## VSi2 on Si(001), with segregated Zn
r2SCAN with HSE06 band edges results
remark: this method failed its lab check
n-type Schottky barrier height: 0.65 eV
p-type Schottky barrier height: 0.47 eV

## NdRhO3 (100) [Pnma]/RbYS2 (10-11) [R-3m] heterointerface
r2SCAN+rVV10 with HSE06 band edges results
remark: 4f levels left out
valence band step from RbYS2 to NdRhO3: 0.47 eV
conduction band step from RbYS2 to NdRhO3: -0.49 eV